Calculated properties

Within r²SCAN, a Ga atom (bonded to 4 O; 3.69 Å from the defect) at an O vacancy (charge +2; the missing O was bonded to 2 Ga and 1 Zn; nearest metals Ga at 1.8 Å, Zn at 2.0 Å, Ga at 2.1 Å, Ga at 3.3 Å and Ga at 3.7 Å) in low-density amorphous InGaZnO4 (5.53 g/cm³) (remark: not checked against measurements; a learned potential made the glass; without the cell's charged background, about 0.2 eV higher per unit of positive charge; with the core hole its sign may differ) is found to have a ΔE_B(Ga 1s, initial state) with respect to the pristine-film Ga average of 0.39 eV and a Ga 1s BE shift (initial state only, same atom, defective minus pristine) of 0.21 eV.

Within r²SCAN, a Ga atom (neighbours O at 1.88, 1.92, 1.92, 1.96 and 1.98 Å; nearest metal Zn at 3.15 Å) in a-In–Ga–Zn–O with cation ratio In:Ga:Zn = 2:2:1 (defect-free, quenched sample 3) (remark: not checked against measurements; a learned potential made the glass) is found to have a ΔE_B(Ga 1s, initial state) with respect to the pristine-film Ga average of -0.13 eV.

Within r²SCAN, a Ga atom (neighbours O at 1.85, 1.86 and 1.93 Å; H at 1.54 Å; nearest metal Ga at 2.86 Å; 1.54 Å from the defect) at interstitial H (charge -1; as H on metal; nearest metals Ga at 1.5 Å, Ga at 2.7 Å, In at 2.8 Å, Ga at 3.0 Å and Ga at 3.0 Å) in a-In–Ga–Zn–O with cation ratio In:Ga:Zn = 1:2:1 (remark: not checked against measurements; a learned potential made the glass; usually not the lowest form at this charge; includes a lasting rearrangement of the glass; without the cell's charged background, about 0.2 eV higher per unit of positive charge; with the core hole its sign may differ) is found to have a ΔE_B(Ga 1s, initial state) with respect to the pristine-film Ga average of -0.46 eV and a Ga 1s BE shift (initial state only, same atom, defective minus pristine) of -0.44 eV.

Within r²SCAN, a Ga atom (bonded to 4 O; 3.75 Å from the defect) at an O vacancy (charge +2; the missing O was bonded to 4 In; nearest metals In at 2.3 Å, In at 2.3 Å, In at 2.5 Å, In at 2.6 Å and Ga at 3.7 Å) in a-In–Ga–Zn–O with cation ratio In:Ga:Zn = 4:1:1 (remark: not checked against measurements; a learned potential made the glass; without the cell's charged background, about 0.2 eV higher per unit of positive charge; with the core hole its sign may differ) is found to have a ΔE_B(Ga 1s, initial state) with respect to the pristine-film Ga average of 0.07 eV and a Ga 1s BE shift (initial state only, same atom, defective minus pristine) of 0.20 eV.